{"compound": "NbTa2Te2S4", "space_group": "P3m1, #156", "method": "r²SCAN+rVV10", "mass per unit volume [g/cm³]": 6.92}
{"compound": "Mn2MgAg2O6", "space_group": "R-3, #148", "method": "r²SCAN+U", "remark": "elastically unstable", "mass per unit volume [g/cm³]": 5.85}
{"compound": "Pt4Ni3Co", "space_group": "I4/mmm, #139", "method": "DFT-r2SCAN", "mass per unit volume [g/cm³]": 16}
{"compound": "Ba2SeO5", "space_group": "I4mm, #107", "method": "DFT-r2SCAN", "remark": "elastically unstable", "mass per unit volume [g/cm³]": 5.25}
{"compound": "ZrCrF6", "space_group": "I4/mmm, #139", "method": "r²SCAN+U", "mass per unit volume [g/cm³]": 3.06}
{"compound": "Au5InGa", "space_group": "P4/mmm", "method": "DFT-r2SCAN", "remark": "elastically unstable", "mass per unit volume [g/cm³]": 14.9}
{"compound": "Co2CuCaF8", "space_group": "Cmmm, #65", "method": "r²SCAN+U", "mass per unit volume [g/cm³]": 4.08}
{"compound": "ruthenium tetracarbonyl (RuC4O4)", "space_group": "Ibam, #72", "method": "r²SCAN+rVV10", "remark": "elastically unstable", "mass per unit volume [g/cm³]": 2.61}